Crystal	System	Method	Remark	Result
amorphous GaZnO_x (Ga/Zn = 1/1)	Ga atom (neighbours O at 1.81, 1.82, 1.85 and 1.91 Å; nearest metal Zn at 2.97 Å; 4.33 Å from the defect) at an O vacancy (charge +1; the missing O was bonded to 3 Ga; nearest metals Ga at 1.6 Å, Ga at 1.9 Å, Ga at 2.7 Å, Zn at 3.2 Å and Zn at 3.2 Å)	r2SCAN meta-GGA	a learned potential made the glass; this form is never the stable one in HSE06	net s spin on the atom (in its PAW sphere) 0.001 electrons; net p spin on the atom (in its PAW sphere) 0.002 electrons; net d spin on the atom (in its PAW sphere) 0.002 electrons
substitutional Ti at a top-layer Al site of the Al/Ni-terminated NiAl(110) surface	-	rev-vdW-DF2	this method missed its lab check on pure metals	substitution energy (Ti taken from solid Ti, Al returned to solid Al) 0.53 eV; segregation energy (from the like site 4.2 Å deep, negative if this site is favored) 0.13 eV
reaction Ru(EtCp)* + O* → Ru* + cyclo[C(CH2CH3)(O)CHCHCHCH]* on Ru(0001)	-	optB88-vdW//rev-vdW-DF2	the same calculation in rev-vdW-DF2 missed its lab check; only an estimate, as no saddle converged	activation barrier from the separately adsorbed reactants 2.34 eV
Cl atom loss from gaseous InHCl$_{2}$ to form InHCl	-	PBE0-D3(BJ)//ωB97X-D3(BJ)	not checked against measurements	bond dissociation energy at 0 K 3.86 eV
aqueous-phase In–O bond scission in the In$_{2}$O$_{3}$ cluster model In(OH)$_{2}$(H$_{2}$O)-OIn(OH)$_{2}$(H$_{2}$O) by HO$_{2}$⁻ without O–O cleavage in the anion	extra explicit waters: 3, etchant: 1 M, path: new group binds to the metal first	r2SCAN-D4/SMD//B3LYP-D4	this method missed its lab check; the change with temperature is unreliable; the metal has fewer neighbors than in many solids, so may react far more easily than its film; the metal may hold too few waters; ωB97M-V's barriers on metals are below measured ones; forms with a further bridge, which can be much lower, were left out	log10 of the Eyring rate per bond in s⁻¹ (80 °C, 1 mol/L of etchant) 6.7
Cu$_{2}$O(100) surface bearing 5.6 bridging OH groups per nm², representing the native oxide of copper	reaction O-H* + Ru(tmm)(CO)3 → O-Ru(CO)3(tmm·H)* (Ru(tmm)(CO)3 = tricarbonyl(trimethylenemethane)ruthenium) at a full inhibitor layer of bis(dimethylamino)dimethylsilane (bound by SiMe2(NMe2)2 + H* → SiC4H12N* + C2H7N; 1.4 per nm²), less one molecule per cell,, surface cell area 1.43 nm²	rev-vdW-DF2//r2SCAN+rVV10	not checked against measurements	transition-state energy (relative to the separated reactants) 0.31 eV; activation barrier (from the adsorbed state) 0.88 eV; shift of the transition-state energy by the inhibitor (inhibited less uninhibited surface, each at its best site) -0.09 eV; reaction energy (from the separated reactants to the adsorbed products) -0.18 eV
a 4-atom Cu cluster on α-cristobalite SiO2(101) with 2.4 OSiMe3 and 2.4 OH per nm²	lowest form found, unreacted with the surface	r2SCAN+rVV10	this method missed its lab check; may include a change of the surface itself; an atom lies within the surface	energy per atom relative to the bulk metal 1.94 eV; binding energy per atom against free atoms (positive if bound) 2.20 eV; energy to split into adsorbed clusters of 2 and 2 atoms 0.87 eV
dissociative electron capture by gaseous CF$_{2}$Cl to give CFCl + F⁻	-	ωB97M-V//ωB97X-D3(BJ)	not checked against measurements	thermochemical threshold energy at 0 K 0.58 eV
gaseous MoO2EtCl⁻	doublet, anion of: chloro(ethyl)dioxomolybdenum	ωB97X-D3(BJ)	-	Hirshfeld spin population on the ethyl ligand 0.05; Hirshfeld spin population on the Cl atom 0.08
bare TiN(100) surface	bis(ethylcyclopentadienyl)ruthenium adsorbed on a full inhibitor layer of trimethoxy(propyl)silane (bound by Si(nPr)(OMe)3 → SiC5H13O2* + CH3O*; 1.7 per nm²), less one molecule per cell,, surface cell area 1.78 nm²	transition-state theory on r2SCAN+rVV10	not checked against measurements; its electronic state is in doubt; with estimated vibrations	Arrhenius activation energy of molecular desorption (250 °C) 0.97 eV; log10 of the prefactor of molecular desorption in s⁻¹ (250 °C) 18.2; log10 of the rate constant of molecular desorption in s⁻¹ (150 °C) 6.7; log10 of the rate constant of molecular desorption in s⁻¹ (250 °C) 8.9; log10 of the rate constant of molecular desorption in s⁻¹ (350 °C) 10.4
coincidence interface of Cu(111) with bcc Ta(110)	14:10 coincidence cell, rotation angle 10.2°, Ta strained by 3.1% and -2.7%	GGA-PBEsol	the same calculation in r2SCAN missed its lab check; an idealized interface	work of adhesion 3.62 J/m²
free-standing Hf$_{0.5}$Zr$_{0.5}$O$_{2}$ slab (parent phase: polar orthorhombic Pca21, orientation: (001), cation layers: 6)	spontaneous polarization along c, Hf and Zr on alternating atomic planes, positive surface decorated with Cl⁻ and negative surface with H⁺, each at 1 per 26 Å²	LDA on r2SCAN+rVV10 geometries	not checked against measurements	surface energy (mean of both faces, relative to the crystal and free HCl at 0 K) 1.2 J/m2; energy relative to the bulk monoclinic (P21/c) phase and free HCl at 0 K 379.6 meV per cation; energy of the crystal that it was cut from relative to the bulk monoclinic (P21/c) phase 43.9 meV per cation